Sr3AcRhO6 [R-3c] by r2SCAN shifted to the HSE06 gap => long-wavelength index of refraction 2.06, high-frequency dielectric constant 4.24, n at 589 nm 2.11, long-wavelength refractive-index anisotropy 0.062, birefringence at 589 nm 0.067, Abbe number 27
C$_{17}$H$_{16}$ClCuN$_{3}$O$_{2}$ [P2$_{1}$] by r2SCAN+rVV10 shifted to the HSE06 gap => long-wavelength index of refraction 1.74, high-frequency dielectric constant 3.04, n at 589 nm 1.78, long-wavelength refractive-index anisotropy 0.259, birefringence at 589 nm 0.291, Abbe number 23
Ag$_{2}$GeF$_{6}$ [P2$_{1}$/c] by r2SCAN shifted to the HSE06 gap => long-wavelength index of refraction 1.58, high-frequency dielectric constant 2.49, n at 589 nm 1.59, long-wavelength refractive-index anisotropy 0.028, birefringence at 589 nm 0.030, Abbe number 60
Tl$_{2}$YAcSe$_{4}$ (thallium yttrium actinium selenide) [P2/m] by r2SCAN+rVV10 shifted to the HSE06 gap => long-wavelength index of refraction 2.65, high-frequency dielectric constant 7.04, n at 589 nm 2.90, long-wavelength refractive-index anisotropy 0.052, birefringence at 589 nm 0.078, direct absorption edge (α = 1 μm⁻¹) 2.74 eV
Rb$_{4}$PaU$_{3}$S$_{12}$ (rubidium protactinium uranium sulfide) [Im-3m] by r2SCAN+rVV10 shifted to the HSE06 gap => long-wavelength index of refraction 2.75, high-frequency dielectric constant 7.59, n at 589 nm 2.95, direct absorption edge (α = 1 μm⁻¹) 1.64 eV, calculated E$_{onset}$ − E$_{g}$ 0.00 eV, direct absorption edge (α = 10 μm⁻¹) 1.74 eV
TlPbCrCl$_{6}$ (thallium lead chromium chloride) [P312] by r2SCAN+U+rVV10 shifted to the HSE06 gap => long-wavelength index of refraction 1.95, high-frequency dielectric constant 3.81, n at 589 nm 2.02, long-wavelength refractive-index anisotropy 0.055, birefringence at 589 nm 0.058, Abbe number 16
Rb2Mo2O7 [Ama2] by r2SCAN shifted to the HSE06 gap => long-wavelength index of refraction 1.87, high-frequency dielectric constant 3.48, n at 589 nm 1.91, long-wavelength refractive-index anisotropy 0.050, birefringence at 589 nm 0.055, Abbe number 28
NaMoO(P$_{2}$O$_{7}$) [P2$_{1}$2$_{1}$2$_{1}$] by r2SCAN+U shifted to the HSE06 gap => long-wavelength index of refraction 1.77, high-frequency dielectric constant 3.13, n at 589 nm 1.81, long-wavelength refractive-index anisotropy 0.099, birefringence at 589 nm 0.106, Abbe number 27
Bi$_{2}$OS$_{2}$ [Ibam] by r2SCAN+rVV10 shifted to the HSE06 gap => long-wavelength index of refraction 3.32, high-frequency dielectric constant 11.1, n at 589 nm 3.99, long-wavelength refractive-index anisotropy 0.670, birefringence at 589 nm 1.203, direct absorption edge (α = 1 μm⁻¹) 2.32 eV
Ni$_{7}$UO$_{2}$(BO$_{4}$)$_{2}$(BO$_{3}$)$_{2}$ [Pnnm] by r2SCAN+U shifted to the HSE06 gap => long-wavelength index of refraction 2.03, high-frequency dielectric constant 4.12, n at 589 nm 2.12, long-wavelength refractive-index anisotropy 0.023, birefringence at 589 nm 0.052, direct absorption edge (α = 1 μm⁻¹) 2.61 eV
NaTlCu$_{2}$F$_{8}$ (sodium thallium copper fluoride) [I422] by r2SCAN shifted to the HSE06 gap => long-wavelength index of refraction 1.60, high-frequency dielectric constant 2.56, n at 589 nm 1.62, long-wavelength refractive-index anisotropy 0.039, birefringence at 589 nm 0.045, Abbe number 38
LiZrCoSn intermetallic [F-43m] by r2SCAN shifted to the HSE06 gap => long-wavelength index of refraction 4.19, high-frequency dielectric constant 17.5, n at 589 nm 6.07, direct absorption edge (α = 1 μm⁻¹) 2.19 eV, calculated E$_{onset}$ − E$_{g}$ 0.68 eV, direct absorption edge (α = 10 μm⁻¹) 2.23 eV
Cs2CO3 [Pnma] by r2SCAN shifted to the HSE06 gap => long-wavelength index of refraction 1.59, high-frequency dielectric constant 2.54, n at 589 nm 1.61, long-wavelength refractive-index anisotropy 0.079, birefringence at 589 nm 0.085, Abbe number 57
CsLuNiO$_{3}$ (cesium lutetium nickel oxide) [Cmcm] by r2SCAN+U shifted to the HSE06 gap => long-wavelength index of refraction 1.87, high-frequency dielectric constant 3.51, n at 589 nm 1.91, long-wavelength refractive-index anisotropy 0.094, birefringence at 589 nm 0.110, Abbe number 29
Li$_{3}$YPu$_{2}$Te$_{6}$ (lithium yttrium plutonium telluride) [C2/m] by r2SCAN+rVV10 shifted to the HSE06 gap => long-wavelength index of refraction 2.72, high-frequency dielectric constant 7.38, n at 589 nm 3.07, long-wavelength refractive-index anisotropy 0.176, birefringence at 589 nm 0.245, direct absorption edge (α = 1 μm⁻¹) 1.88 eV
Ba$_{2}$GeTe$_{2}$Se$_{2}$ [P2$_{1}$/m] by r2SCAN+rVV10 shifted to the HSE06 gap => long-wavelength index of refraction 2.56, high-frequency dielectric constant 6.54, n at 589 nm 2.92, long-wavelength refractive-index anisotropy 0.179, birefringence at 589 nm 0.466, direct absorption edge (α = 1 μm⁻¹) 2.07 eV